Calculated properties

Q: What does DFT-r2SCAN give for CuAsO4 [I-4]?
A: The electron effective mass m* is 3.12 m0.

Q: What does GAM give for BaScAgSe3 [Cmcm]?
A: The electron effective mass m* is 0.94 m0.

Task: estimate the DFT-PBEsol result for Mg2HfZrN4 [P2/m] (remark: doubtful).
Answer: electron effective mass m* 0.33 m0

Q: What does r2SCAN+D3(BJ) give for ordered Ga0.5Al1.5BAs3 [P3m1]?
A: The electron effective mass m* is 0.24 m0.

Q: What does mTASK give for Na2YBiTe4 [P2/m] (remark: doubtful)?
A: The electron effective mass m* is 0.30 m0.

Task: estimate the DFT-PBEsol result for Cs4Cd2Se3S [Cm].
Answer: electron effective mass m* 0.26 m0

Q: What does DFT-PBEsol give for ordered CdS0.25Te0.75 [Pmm2]?
A: The electron effective mass m* is 0.06 m0.

Q: What does DFT-PBEsol give for TiIrBi [F-43m] (remark: doubtful: two programs disagree under PBEsol)?
A: The electron effective mass m* is 0.20 m0.

Task: estimate the r2SCAN+SOC result for SrLaSbS [R3m].
Answer: electron effective mass m* 0.31 m0

Task: estimate the DFT-r2SCAN result for Na2LiPO4 [I-42m].
Answer: electron effective mass m* 0.54 m0

Q: What does DFT-PBEsol give for Na2RaSnSe4 [I-42m]?
A: The electron effective mass m* is 0.22 m0.

Q: What does DFT-r2SCAN give for K6B2Sb2AsP [P1]?
A: The electron effective mass m* is 0.73 m0.